When a self-supporting film (orientation (100), thickness 1.67 nm) of PtAl2 (space group Fm-3m, no. 225) (11 atomic planes, top and bottom surfaces terminated by aluminum) is calculated with r2SCAN meta-GGA (remark: not checked against measurements), the E − E_bulk per atom (0 K, μ of excess atoms set to that of metallic Al) is 0.179 eV atom⁻¹ and the 0 K surface excess energy per nominal area with a metallic Al reservoir for off-stoichiometric atoms is 1.40 J m-2.

When an In atom (bonded to 5 O; 3.20 Å from the defect) at an O vacancy holding one H (charge +1; as H on metal; the missing O was bonded to 3 In; nearest metals In at 2.0 Å, In at 2.3 Å, In at 2.4 Å, In at 3.1 Å and In at 3.2 Å) in indium zinc oxide (amorphous, 2 In per 1 Zn) is calculated with HSE06 on r2SCAN geometries (remark: such values missed their lab check, which had only other elements; a learned potential made the glass; the structure isn't a minimum in HSE06), the ¹¹⁵In C_Q is 376 MHz.

We ran B3LYP-D4/C-PCM with no outer waters on [Mg(HSO4)(H2O)5]+ in aqueous media (octahedral, singlet, ligand bound by 1 sulfuryl O, protonated at sulfuryl O; ligand, in any protonation state: sulfate) and found that its maximum harmonic frequency ω_max is 3839 1/cm.

When interstitial Cu in MgZn3Se4 (space group P-43m) (an ordered alloy, with the pure elements as reservoirs) is calculated with r2SCAN with HSE06 band edges (remark: a lower state may be missing; not checked against measurements), the formation energy (EF = Eg/2) is 1.14 eV and the ground-state defect charge for EF − EV = Eg/2 is 1 e.

We ran HSE06 on r2SCAN geometries on an O atom (bonded to 2 In and 2 Zn; to 1 In and 2 Zn without the defect; 3.33 Å from the defect) at interstitial H (charge +1; as a hydroxyl; nearest metals Zn at 2.3 Å, Zn at 2.5 Å, In at 2.6 Å, In at 2.9 Å and Zn at 2.9 Å) in indium zinc oxide (amorphous, 1 In per 3 Zn) (remark: such values missed their lab check; a learned potential made the glass; includes a lasting rearrangement of the glass) and found that its nuclear quadrupole coupling constant C_Q of ¹⁷O is 3.28 MHz.

We ran harmonic transition-state theory on rev-vdW-DF2 on the AlBrCl2* → AlCl2* + Br* step on Al-terminated D0₂₃-ZrAl3(110) (remark: this method missed its lab check on barriers) and found that its log10 of the forward rate coefficient in s⁻¹ at 200 °C is 12.1, its log10 of the forward rate coefficient in s⁻¹ at 300 °C is 12.2, its log10 of the forward rate coefficient in s⁻¹ at 400 °C is 12.3, its log10 of the reverse rate constant in s⁻¹ at 300 °C, per site at unit coverages is 10.9 and its log10 of the reactive uptake coefficient per gas-surface collision at T = 300 °C is 0.0.

We ran r2SCAN meta-GGA on Fe migration by the interstitial mechanism in ZrSiO4 (space group I41/amd) (path: the lowest for long-range travel along one line, charge +3) (remark: not checked against measurements) and found that its migration barrier is 0.32 eV and its volume of migration, defined as +∂Em/∂p is 1.0 Å³.

When an O atom (bonded to 3 Ga; 3.69 Å from the defect) at an O vacancy holding two H (charge 0; as two H on metals; the missing O was bonded to 1 In, 1 Ga and 1 Zn; nearest metals Zn at 2.1 Å, Ga at 2.2 Å, In at 2.6 Å, Ga at 2.8 Å and Zn at 3.1 Å) in amorphous In-Ga-Zn-O (In:Ga:Zn = 1:4:1) is calculated with HSE06 on r2SCAN geometries (remark: such values missed their lab check; a learned potential made the glass), the nuclear quadrupole coupling constant C_Q of ¹⁷O is 4.22 MHz.

We ran r2SCAN + T-matrix and Boltzmann transport on Zn on C's site in C (space group Fd-3m) (neutral, 2 unpaired electrons, 1e20 defects/cm³, 300 K, relaxation-time approximation) (remark: this method missed its lab check; leaves out scattering by the defect's spin or reorientation; rough, as its spin state depends on the k-points) and found that its phonon frequency at 50% cumulative lattice thermal conductivity is 16 THz and its MFP below which phonons contribute 50% of the lattice thermal conductivity is 70 nm.

When CH3CCH3 adsorbed on Al/Cu-terminated θ-CuAl2(101) is calculated with rev-vdW-DF2, the net atoms-in-molecules (AIM) charge of the adsorbate is -0.82 e, the ΔΦ upon adsorption (1 adsorbate per 1.41 nm²) is -0.13 eV and the upper end of the adsorbate's harmonic vibrational spectrum is 2956 1/cm.

We ran ωB97M-V//r2SCAN+rVV10 on the reaction O-H* + YCp3 → O-Y(C5H5)2* + CpH (first ligand exchange) on hydroxylated bixbyite Y2O3(111), with 3.1 bridging OH per nm² (1.94 nm² cell) (remark: r2SCAN+rVV10 missed its lab check on barriers; a higher saddle may lie on the way) and found that its forward reaction barrier from the adsorbed state is 1.03 eV, its transition state energy with respect to the isolated reactants is -0.62 eV, its reverse barrier from the adsorbed products is 0.63 eV and its effective energy barrier including the desorption step (largest climb from any state to any later state) is 1.03 eV.

When a single interstitial Ta atom in a-SiO2 (+2 charge state, Fermi level at the middle of the gap, averaged over supercells using the most stable site in each) is calculated with DD-PBE0 on r2SCAN geometries (remark: not checked against measurements; a learned potential made the glass), the E_sol vs. isolated Ta atom is -3.85 eV.

When an N atom (bonded to 2 C and Zr; one of 2 alike) of intact adsorbed ZrCp(NMe2)3 on bare GaAs(110) surface (coverage = 0.74/nm2) is calculated with HSE06 ΔSCF on r2SCAN+rVV10 geometries (remark: not checked against measurements), the ΔEB(N 1s) referenced to the mean of 3 N atoms bonded to 2 C and Zr in gas-phase CpZr(NMe2)3 is 0.00 eV.

We ran rev-vdW-DF2 on an ordered monolayer of the phosphonic acid C7H9O3P (R-PO(OH)2 → RPO3H* + H*, R = benzyl, H* on a surface anion) on clean α-Al2O3(0001) surface (molecules packed at 5.11 per nm², 2 to a cell) (remark: protons moved, so the layer isn't quite the equation's product; the molecules pull a cation off the surface, and may etch it) and found that its mean number of adsorbate–substrate bonds is 3 per molecule and its mean O_ads–Al_surf bond length is 1.86 angstrom.

We ran r2SCAN+rVV10//rev-vdW-DF2 on the surface reaction H2O* → OH* + H* on the (211) face of rhodium at an initial methylcyclopentadienyl (MeCp) coverage of 1.7 nm⁻² (in-plane cell area 1.78 nm²) (remark: not checked against measurements; the layer rearranges into a lower form than its reference; the layer has a lower arrangement that the search missed; the slab's lower magnetic state isn't used) and found that its reaction energy relative to isolated adsorbed species, without coadsorbate interactions is -0.79 eV.

When vacancy-assisted diffusion of substitutional Sn on Si sites in zinc-blende SiC (path: the lowest for long-range travel, charge +1) is calculated with DD-r2SCAN (remark: not checked against measurements), the lowest principal value of the elastic dipole difference, saddle point minus orientation-averaged ground state (positive = expansive) is 5.8 eV, the middle eigenvalue of ΔP = P_saddle − ⟨P_ground state⟩, with ⟨ ⟩ the average over orientations (positive for lattice expansion) is 15.5 eV and the ΔP_max, largest principal elastic dipole of the transition state after subtracting the orientation-averaged ground-state dipole (positive for dilatation of the crystal) is 35.9 eV.

When gaseous SiHClBr2 (name: dibromochlorosilane) is calculated with binary-encounter-Bethe (BEB) theory on G0W0 levels//ωB97X-D3(BJ) (remark: not checked against measurements), the 100 eV total electron ionisation (EI) cross-section is 13.9 Å², the 200 eV total electron ionisation (EI) cross-section is 10.4 Å², the 500 eV total electron ionisation (EI) cross-section is 5.82 Å² and the 1000 eV total electron ionisation (EI) cross-section is 3.46 Å².

When a Ga atom (bonded to 4 O; 3.28 Å from the defect) at interstitial H (charge -1; as H on metal; nearest metals Ga at 1.7 Å, In at 1.8 Å, Ga at 2.7 Å, In at 3.1 Å and Ga at 3.3 Å) in indium gallium oxide (amorphous, 1 In per 1 Ga) is calculated with r2SCAN meta-GGA (remark: such values missed their lab check; a learned potential made the glass; usually not the lowest form at this charge; includes a lasting rearrangement of the glass), the ⁷¹Ga NMR quadrupolar coupling parameter C_Q is -13.6 MHz and the quadrupole asymmetry parameter η is 0.32.

When a single Zn adatom on Zr(0001) is calculated with transition-state theory on PBEsol (remark: the same calculation in r2SCAN+rVV10 missed its lab check on barriers), the per-path rate constant for hopping in the lowest-barrier direction at 25 °C is 2.8e+10 s⁻¹ and the per-path rate constant for hopping in the lowest-barrier direction at 100 °C is 6.7e+10 s⁻¹.

When Sr_Zr-V_O in monoclinic ZrO2 (space group P2_1/c, no. 14) (q = -2, 3-fold coordinated O site, host O–Zr bond lengths 2.05–2.16 Å) is calculated with r2SCAN meta-GGA (remark: the vacancy's electrons may be shared out unevenly), the average Bader charge of 2 O atoms 3.1 Å from the defect center is -1.33 e, the average Bader charge of 2 O atoms 3.3 Å from the defect center is -1.36 e, the Bader partial charge q on one oxygen atom lying 3.4 Å from the defect center is -1.35 e, the Bader partial charge q on one oxygen atom lying 3.5 Å from the defect center is -1.39 e, the Bader partial charge q on one zirconium atom lying 3.8 Å from the defect center is 2.65 e and the Bader partial charge q on one oxygen atom lying 3.9 Å from the defect center is -1.37 e.

We ran ωB97M-V/SMD//B3LYP-D4 on F⁻-mediated splitting of SiF3-Ge(GeH3)3 (SiGe model cluster) at its Si–Ge bond under aqueous conditions (3 additional explicit H₂O, etchant at 1 mol L⁻¹, associative reaction path) (remark: this method missed its lab check) and found that its ΔG(INT1, adduct) at 25 °C relative to separated reactants is -20.6 kJ/mol, its ΔG of TS2 vs. separated reactants (Si–O formation, 25 °C) is -2.1 kJ/mol, its Gibbs free energy change from the separated reactants to the second intermediate, an adduct, at 25 °C is -16.5 kJ/mol, its G_rel of the 3rd TS (Si-Ge bond-breaking step, T = 25 °C, zero at isolated reactants) is 5.9 kJ/mol, its free energy of the third intermediate, with the bond cleaved and a new group attached to the centre, with respect to the isolated reactants at 25 °C is -5.1 kJ/mol and its relative Gibbs energy of TS4 (hydrogen transfer, 25 °C, separated reactants taken as zero) is -2.6 kJ/mol.

When an In atom (with a share of the trapped electrons; neighbours O at 2.15, 2.18, 2.19 and 2.32 Å; nearest metal In at 2.88 Å; 2.01 Å from the defect) at an O vacancy (charge 0; the missing O was bonded to 3 In; nearest metals In at 1.8 Å, In at 2.0 Å, In at 2.6 Å, In at 3.5 Å and In at 3.8 Å) in a-In2O3 is calculated with HSE06 ΔSCF on r2SCAN geometries (remark: not checked against measurements; a learned potential made the glass; the structure isn't a minimum in HSE06), the In 3d XPS binding energy shift vs. the mean over In atoms in the defect-free film is -0.14 eV.

We ran r2SCAN+rVV10 with PBEsol's Born charges and ε∞ on BaTiO3 perovskite (1 Y replacing Ti, 1 H interstitial, 8-f.u. cell) (most favorable arrangement found, cell and ions relaxed, space group P1, pseudo-cubic axes with a ≤ b ≤ c, monodomain fixed-strain response at 0 K) (remark: this method missed its lab check; the cell is polar, so this may be a frozen ferroelectric's response) and found that its orientationally averaged static dielectric constant is 33.1, its εa(0) is 42.4, its static dielectric tensor component εbb is 34.1 and its static relative permittivity along the c axis is 22.8.

When the reaction HI* → H* + I* on Ru(0001) precovered with 2.0 CH2CHCHCH2 per nm² (1.02 nm² cell) is calculated with rev-vdW-DF2, the I–H distance in the transition state, breaking bond is 1.83 angstrom, the magnitude of the imaginary vibrational wavenumber at the saddle point, slab kept rigid is 639 1/cm, the net charge on the adsorbate at the saddle point (Bader partitioning) is -0.05 e and the zero-point vibrational energy correction to the forward reaction barrier is -0.04 eV.

We ran HSE06 on r2SCAN geometries on an O atom (bonded to 1 In, 1 Ga and 2 Zn; 3.00 Å from the defect) at an O vacancy holding one H (charge -1; as H on metal; the missing O was bonded to 3 In and 1 Zn; nearest metals In at 1.6 Å, In at 2.0 Å, Zn at 2.1 Å, In at 2.7 Å and In at 3.4 Å) in amorphous In-Ga-Zn oxide (In:Ga:Zn = 5:1:3) (remark: such values missed their lab check; a learned potential made the glass; it may ionize in a larger cell; metals trap two of the electrons, and in HSE06 such forms are almost never as stable as charge +1) and found that its nuclear quadrupole coupling constant C_Q of ¹⁷O is -2.43 MHz.

We ran LAK with a full core hole on r2SCAN geometries on an O atom (of a hydroxyl; neighbours In at 2.09 Å (which has 5 O), In at 2.19 Å (6 O); H at 0.985 Å; 0.98 Å from the defect) at interstitial H (charge +1; as a hydroxyl; nearest metals In at 2.5 Å, In at 2.7 Å, In at 2.7 Å, In at 2.9 Å and Ga at 2.9 Å) in amorphous In-Ga-Zn oxide (In:Ga:Zn = 3:2:1) (remark: such values missed their lab check; a learned potential made the glass) and found that its E_onset(with defect) − E_onset(without defect) for the same atom's O K-edge absorption is 2.05 eV and its centre-of-gravity shift of the O K-edge absorption spectrum with respect to the same atom in the defect-free cell is 0.66 eV.

We ran LAK on r2SCAN geometries on InGaZnO4 in the R3m structure with 11.1% Te occupancy of the Ga positions (dopant density 1.4×10²¹ cm⁻³) (crystalline, separate Ga and Zn layers, periodic dopants (q = 0, site sym. m), undoped r2SCAN cell, w/o SOC) (remark: not checked against measurements; another form is close in energy, and other methods may prefer it) and found that its calculated mean energy of the majority-spin Te p level in the gap relative to the VBM is 1.54 eV, its calculated majority-spin Te p gap-level bottom above the VBM is 1.49 eV, its calculated top of the majority-spin Te p impurity band in the band gap, measured from the valence band maximum is 1.57 eV, its occupation of the in-gap majority-spin Te p state is 100 % and its Te character of the majority-spin Te p level in the band gap is 50 %.

We ran rev-vdW-DF2 on H2* dissociation to 2 H* on acac/Ir(211) at 2.2 acac/nm² (1.82 nm² cell, acac: acetylacetonate) (remark: this method missed its lab check on clean surfaces' barriers; the saddle is mainly another motion than the bond's breaking; the clean surface's value is doubtful; the clean surface's cell may differ in width) and found that its change in transition-state energy from the clean surface, with both energies relative to the gas is 0.05 eV.

We ran r2SCAN meta-GGA on an O atom (bonded to 2 Ga and 1 Zn; 3.06 Å from the defect) at interstitial H (charge -1; as a hydroxyl; nearest metals Ga at 2.5 Å, Zn at 2.6 Å, Ga at 2.7 Å, Zn at 2.7 Å and Zn at 2.9 Å) in gallium zinc oxide (amorphous, 2 Ga per 1 Zn) (remark: not checked against measurements; a learned potential made the glass; metals trap two of the electrons; includes a lasting rearrangement of the glass; without the cell's charged background, about 0.2 eV higher per unit of positive charge; with the core hole its sign may differ) and found that its initial-state ΔBE(O 1s) vs. the O mean in the defect-free film is -0.73 eV and its initial-state O 1s core-level shift (CLS) from the same atom's binding energy in the pristine structure is -0.24 eV.

We ran HSE06 ΔSCF on r2SCAN+rVV10 geometries on an Al atom (bonded to H and 2 C, and to O of the surface) of intact adsorbed AlHMe2 on α-cristobalite SiO2(101) slab terminated by 2.4 Me3SiO and 2.4 OH groups per nm² of surface (coverage = 0.61/nm2) (remark: not checked against measurements; one of several forms of this termination) and found that its core-level Al 2p3/2 binding-energy shift (relative to Al bonded to H and 2 C in gaseous AlHMe2) is -2.30 eV.

We ran rev-vdW-DF2 on an ordered monolayer of the alcohol C18H38O (R-OH → RO* + H*, R = octadecyl, H* on a surface anion) on bare tetragonal SrTiO3(001), SrO-ended (molecules packed at 4.95 per nm², 3 to a cell) (remark: this kind of calculation missed its lab check; such tilts were far too large) and found that its avg. tail tilt vs. surface normal is 31 deg.

When a single interstitial Co atom in a-Si4O5N2 (-1 charge state, Fermi level at the middle of the gap, averaged over supercells using the most stable site in each) is calculated with r2SCAN meta-GGA (remark: not checked against measurements; a learned potential made the glass), the solution energy with bulk cobalt as the reference state is 2.73 eV and the E_sol vs. isolated Co atom is -1.90 eV.